aqueous-phase redox equilibrium [SnCl2(OH)3(H2O)]⁻ + 2 e⁻ + 2 H⁺ ⇌ [SnCl2(OH)]⁻ + 3 H2O | ωB97M-V/SMD//B3LYP-D4 with 12 explicit outer waters plus a DLPNO-CCSD(T) correction found without them (remark: the method's mean absolute error on like measurements is 0.09 V) | E° vs SHE 0.14 V
aqueous half-reaction [Cu(CN)(H2O)4]⁺ + e⁻ ⇌ [Cu(CN)(H2O)3] + H2O, ligand, in any protonation state: cyanide | ωB97M-V/C-PCM//B3LYP-D4 with no outer waters and a literature proton hydration energy (remark: the same calculation in ωB97M-V/SMD missed its lab check) | E° vs SHE 1.10 V
the aqueous half-reaction [RuO3(OH)(H2O)] + e⁻ ⇌ [RuO3(OH)(H2O)]⁻ | ωB97M-V/SMD//B3LYP-D4 with no outer waters and a literature proton hydration energy (remark: this method missed its lab check; the method's mean absolute error on like measurements is 0.49 V) | E° vs SHE 1.56 V
aqueous half-reaction [Ce(C2O4)(H2O)6]²⁺ + e⁻ ⇌ [Ce(C2O4)(H2O)6]⁺, ligand, in any protonation state: oxalate | r2SCAN-D4/SMD//B3LYP-D4 with no outer waters and a literature proton hydration energy (remark: the same calculation in ωB97M-V/SMD missed its lab check; the method's mean absolute error on like measurements is 0.26 V; Ce's f orbital was held fixed, which can move it by several kJ/mol) | E° vs SHE 0.96 V
aqueous half-reaction [SnF4(OH)2]²⁻ + 2 H⁺ + 2 e⁻ ⇌ [SnF4]²⁻ + 2 H2O | r2SCAN-D4/SMD//B3LYP-D4 with no outer waters (remark: the same calculation in ωB97M-V/SMD missed its lab check; the method's mean absolute error on like measurements is 0.26 V) | E° vs SHE -0.18 V
aqueous half-reaction [Ti(OH)4(H2O)2] + H⁺ + e⁻ ⇌ [Ti(OH)3(H2O)3] | r2SCAN-D4/SMD//B3LYP-D4 with 12 explicit outer waters (remark: the method's mean absolute error on like measurements is 0.30 V) | E° vs SHE -0.63 V
aqueous half-reaction [RuO4(OH)]⁻ + H⁺ + e⁻ ⇌ [RuO4]⁻ + H2O | ωB97M-V/C-PCM//B3LYP-D4 with no outer waters (remark: the same calculation in ωB97M-V/SMD missed its lab check) | E° vs SHE 2.80 V
aqueous half-reaction [VO2Cl(H2O)3] + e⁻ ⇌ [VOCl(OH)2(H2O)]⁻ + H2O | LC-ωPBE-D3(BJ)/SMD//B3LYP-D4 with no outer waters and a literature proton hydration energy (remark: the same calculation in ωB97M-V/SMD missed its lab check; the method's mean absolute error on like measurements is 0.44 V) | E° vs SHE 0.87 V